r²SCAN gives palladium at the coincidence-lattice interface between Mo(110) and bcc Ta(110) (one solute atom per 0.63 nm², with Ta strained 1.1% and 1.1% to fit a 9:8 surface-cell match at 19.5° rotation) (remark: this method missed its lab check; an idealized interface, with no sites tried inside the Ta; an atom of the conductor has entered the other material) an effect of solute on work of separation, per solute atom, Rice-Wang (positive = cohesion-enhancing, negative = embrittling), Ta-side fracture surface carrying the solute of -1.97 eV and a ΔW_sep (solute on the Ta fracture surface) of -0.50 J m⁻². RPBE predicts that tungsten at a Σ = 19 (331)[1-10] symmetrical tilt boundary in an fcc copper bicrystal (1.11 nm² per solute atom) (remark: only its sign in r2SCAN was checked against measurements) has a Rice-Wang change in work of separation per solute atom, solute at its most stable site on either fracture surface (negative if embrittling) of 0.15 eV. r²SCAN predicts that Ti segregant at the Al-terminated Ir(111)/α-Al2O3(0001) coincidence interface (Γ = 1/0.77 atoms/nm², 3:1 interface supercell, twisted by 30°, Al2O3 lattice strained -1.1% and -1.1%) (remark: this method missed its lab check; an idealized interface, with no sites tried inside the Al2O3; the cell's two interfaces act on each other across the thin layer) has an effect of solute on work of separation, per solute atom, Rice-Wang (positive = cohesion-enhancing, negative = embrittling), Ir-side fracture surface carrying the solute of 0.07 eV and a ΔW_sep (solute on the Ir fracture surface) of 0.01 J m⁻². GGA-PBEsol gives Zn substituting for Al at the Σ3 (111)[1-10] symmetric tilt grain boundary in CsCl-type RuAl (one solute atom per 0.62 nm²) (remark: not checked against measurements; the fracture surfaces are metastable) a Rice-Wang change in work of separation per solute atom, solute at its most stable site on either fracture surface (negative if embrittling) of -0.27 eV. GGA-PBEsol predicts that hcp Ru (10-13)[1-210] symmetric tilt grain boundary containing Zr (0.67 nm² per solute atom) (remark: only its sign in r2SCAN was checked against measurements) has a Rice-Wang change in work of separation per solute atom, solute at its most stable site on either fracture surface (negative if embrittling) of -0.78 eV. GGA-PBEsol predicts that silicon segregated at the Rh(111)∥TiN(001) coincidence interface (Γ = 1/1.00 atoms/nm², 16:11 interface supercell, twisted by 4.3°, TiN lattice strained 2.4% and -0.8%) (remark: the same calculation in r2SCAN missed its lab check; an idealized interface, with no sites tried inside the TiN) has an effect of solute on work of separation, per solute atom, Rice-Wang (positive = cohesion-enhancing, negative = embrittling), Rh-side fracture surface carrying the solute of -0.30 eV. GGA-PBEsol gives B incorporated on the Si sublattice where Si-terminated CoSi2(111) meets Ti(0001) in a coincidence lattice (one solute atom per 0.86 nm², with Ti strained -2.2% and -2.2% to fit a 7:12 surface-cell match at 10.9° rotation) (remark: the same calculation in r2SCAN missed its lab check; an idealized interface, with no sites tried inside the Ti; the partner has distorted; the fracture surfaces are metastable; may depend strongly on the coverage; the interface was relaxed in a higher electronic state; the conductor would break within itself first) a change in Griffith work of interfacial separation per solute atom (Rice-Wang, negative if embrittling), solute on the CoSi2 fracture surface of 0.78 eV. r²SCAN gives Co substituting for Ti at the coincidence interface of C54 TiSi2(001) with Ti-terminated TiN(111) (solute density one per 1.38 nm², 7:19 coincidence cell, 4.2° rotation, TiN strained by -3.1% and -3.6%, cell setting with a shortest and c longest) (remark: this method missed its lab check; an idealized interface, with no sites tried inside the TiN; the host has moments that may be an artifact; the interface was relaxed in a higher electronic state; the fracture surfaces are metastable; the conductor would break within itself first) a change in Griffith work of interfacial separation per solute atom (Rice-Wang, negative if embrittling), solute on the TiN fracture surface of 1.81 eV and a solute effect on work of separation, ΔW_sep per unit area, solute on the TiN cleavage surface of 0.21 J m⁻².